First-principles data

rev-vdW-DF2 predicts that AlI3 adsorbed on Al-terminated Al3Ti(110) precovered with 6.4 I per nm² (1.4 nm² cell) (remark: the layer rearranges into a higher form than its reference, and a lower one may exist; an adsorbed state may be short-lived; it may split as it lands; the layer has a lower arrangement that the search missed) has a smallest bond length between Al of the adsorbate and Ti of the surface of 2.86 Å, a shortest adsorbate-surface Al-Al bond length of 2.95 Å, a smallest bond length between I of the adsorbate and Al of the surface of 2.75 Å and a max. Al-I bond length (adsorbate) of 2.79 Å.
DD-PBE0 on HSE06 geometries predicts that the As_{N}–Mn_{Ga} center in wurtzite gallium(III) nitride (charge +2, spin 1, about C3v symmetry, nucleus: Ga with 4 N at 1.93 to 2.03 Å, 3.26 Å from the atom with the most spin, mean of 6 alike) (remark: the isotropic part lacks core polarization) has an isotropic hyperfine parameter a(⁶⁹Ga) of 25.5 MHz and a Ga-69 dipolar hyperfine constant A_dip (A∥ = A_iso + 2A_dip) of 1.04 MHz.
r2SCAN on r2SCAN+rVV10 geometries gives the adsorbed product of the step Si-H* + ZnEt2 → Si-ZnEt* + C2H6 on Si0.5Ge0.5(100)-(2×1), with one H on each dimer atom (coverage 0.82 per nm²) (remark: one random arrangement of the alloy; the product may have lower forms) a vacuum level (VL) shift due to the adsorbate, referenced to the adsorbate-free surface of -0.15 eV.
HISS predicts that an O vacancy near the interface of ZrO2/SiO2 on Si(001) (located 0.1 Å into the amorphous ZrO2 film from interface 3, the second SiO2/ZrO2 interface, bonded to 1 Si atoms and 2 Zr atoms) (remark: one site in one model; a lower structure may be missing; the same calculation in HSE06 missed its lab check) has an ε(+2/0) − E_VBM, Si of 0.35 eV.
DD-RSH-CAM predicts that Si_{N} in Al7BN8 (Cm, monoclinic) (ordered alloy, 2a site coordinated by 1 B and 3 Al at an average distance of 1.83 Å) (remark: this method missed its lab check) has an ε(+3/0) − E_v of 3.16 eV, an E_c − ε(+3/0) of 2.73 eV, an ε(0/-1) − E_v of 3.63 eV and an E_c − ε(0/-1) of 2.26 eV.
HSE06 hybrid DFT predicts that the La_{Zr}–Ta_{Hf} center in ordered Hf0.5Zr0.5O2 (Pc, monoclinic) (polar orthorhombic phase, Hf and Zr in alternate (001) planes, charge -1, spin 1/2, about C1 symmetry, nucleus: Ta with 7 O at 1.93 to 2.30 Å, part of the defect and with the most spin) (remark: transition-metal guests' couplings missed their lab check; much of the isotropic part may be the PAW potential's error; the PAW potential made test molecules' isotropic parts too large; the orbital term is left out, and may be large; the isotropic part lacks core polarization; in a test radical the isotropic part was over 25% off the all-electron value) has an isotropic hyperfine coupling constant of ¹⁸¹Ta of -471 MHz.
PBEsol on HSE06 geometries predicts that the Na_{Sr}–Na_{Sr} center in tetragonal STO (I4/mcm, tetragonal) (charge -1, spin 1/2, about C1 symmetry, nucleus: Na with 8 O at 2.54 to 2.85 Å, part of the defect, 2.83 Å from the atom with the most spin) (remark: this charge is never the stable one; some of the distortion may be the host's own) has a ²³Na quadrupolar coupling constant C_Q of 0.30 MHz and a Voronoi spin population of the atom of 0.000 electrons.
G0W0@ωB97X-D3(BJ)//ωB97X-D3(BJ) gives gaseous GaHBr2 (name: dibromohydridogallium) a BE of occupied level 1 (levels counted from the highest, degeneracies grouped) of 10.8 eV.